Simulation summary

PBEsol on rescaled r2SCAN geometries predicts that B_i in titanium (Ti) (P63/mmc) (under 1 bar each of B2H6 and H2, if no compound forms) (remark: the same calculation in r2SCAN missed its lab check on heats of solution; beyond the dilute limit, so only a formal value) has a log10 of the solubility in B atoms per host atom (100 °C) of 9.6, a log10 of the solubility in B atoms per host atom (400 °C) of 7.6 and a log10 of the solubility in B atoms per host atom (800 °C) of 6.8. LDA gives polar orthorhombic (Pca21) ZrO2 with Ga on 6.25% of the cation sites, Sc on 6.25% of the cation sites and compensating vacancies on 3.12% of the O sites (stress-free, one quasi-random Zr28Ga2Sc2O62 cell, single domain, axis 1 the long one and 3 along the polarization as counted from fluorite) (remark: not checked against measurements; the polar phase is strongly distorted) an elastic constant C11 of 321 GPa, an elastic constant C22 of 327 GPa, an elastic constant C33 of 344 GPa, an elastic constant C23 of 99 GPa, an elastic constant C13 of 105 GPa and an elastic constant C12 of 129 GPa. RPBE at r2SCAN's lattice predicts that a C_i-F_i pair in elemental silicon (Si) (charge 0, Cs symmetry, local vibrational mode: the 3rd highest of 3, mainly a stretch of Si-F) has a harmonic wavenumber (64-site cell, one k-point) of 663 cm-1. r2SCAN gives wurtzite AlN with Sc on 25% of the cation sites ((0001) film at -3% biaxial strain, one quasi-random Al36Sc12N48 cell, uniform polarization reversal through the layered hexagonal structure) (remark: not checked against measurements) a switching barrier of 534.4 meV per formula unit and an energy of the reversed state relative to the start, with the dopants left in place of 4.1 meV per formula unit. r2SCAN gives an O atom (neighbours Ga at 1.85 Å (which has 4 O), Zn at 1.93 Å (4 O), Zn at 1.98 Å (5 O); 2.59 Å from the defect) at interstitial H (charge 0; as H on metal; nearest metals Zn at 1.7 Å, Ga at 2.3 Å, Ga at 2.6 Å, Ga at 2.9 Å and Ga at 3.0 Å) in amorphous In-Ga-Zn-O (In:Ga:Zn = 1:2:1) (remark: a learned potential made the glass; this form is never the stable one in HSE06) a net s spin on the atom (in its PAW sphere) of 0.002 electrons and a net p spin on the atom (in its PAW sphere) of 0.077 electrons. r2SCAN + transition-state theory with r2SCAN vibrations gives cobalt disilicide (CoSi2) (Fm-3m) (0.2 at.% excess Si) (remark: this method missed its lab check on diffusion in compounds; the vibrations may not be converged with the k-points; a lower path may exist) a log10 of the net-transport (not tracer) diffusivity of Co in cm²/s at 100 °C of -40.7, a log10 of the net-transport (not tracer) diffusivity of Co in cm²/s at 300 °C of -27.7, a log10 of the net-transport (not tracer) diffusivity of Co in cm²/s at 400 °C of -24.1 and a prefactor of the net-transport (not tracer) diffusivity of Co of 0.0003 cm²/s. optB88-vdW//rev-vdW-DF2 predicts that surface-bound MoOI4 on silicon-terminated Mo3Si(110) (remark: the same calculation in rev-vdW-DF2 missed its lab check) has an adsorption energy (negative if bound) of -4.24 eV and a formation energy (against Mo(s), HI(g), H2O(g) and H2(g)) of -5.58 eV. LDA gives layered hexagonal (held flat) Al0.75Sc0.25N with Lu on 12.5% of the cation sites (stress-free, one quasi-random Al30Sc12Lu6N48 cell) (remark: not checked against measurements) a lattice constant a of 3.447 Å and a lattice constant c of 4.290 Å. optB88-vdW//rev-vdW-DF2 predicts that HCOOH on CH2CHCH2-precovered Rh(111) (3.0 CH2CHCH2/nm²) (1.01 nm² cell) (remark: the same calculation in rev-vdW-DF2 missed its lab check on clean surfaces) has an adsorption energy (negative if bound) of -0.59 eV. rev-vdW-DF2 predicts that an antiparallel bilayer of HfS2 sliding from AbC AcB to AbC BaC stacking (at -4% biaxial strain, sites lettered from the bottom, anions in capitals) (remark: not checked against measurements; sensitive to the choice of valence shells) has an energy of a shear domain wall (Frenkel-Kontorova model) of 0.681 eV/nm, an energy of a tensile domain wall (Frenkel-Kontorova model) of 1.104 eV/nm and a width of a tensile domain wall (Frenkel-Kontorova model) of 7.97 nm. PBE0-D3(BJ) gives gaseous PH2I a dipole moment of 1.25 D, a HOMO energy of -7.23 eV, a calculated HOMO-LUMO gap of 5.37 eV, a zero-point energy of 46.5 kJ/mol, a standard entropy at 298 K of 276 J/(mol K) and a harmonic wavenumber of the strongest infrared band of 2410 cm-1. B2GP-PLYP-D3(BJ)//ωB97X-D3(BJ) gives e + CrOF4 → F + CrOF3+ + 2e (dissociative ionization, gas phase) (remark: not checked against measurements) a thermochemical threshold energy at 0 K of 12.72 eV.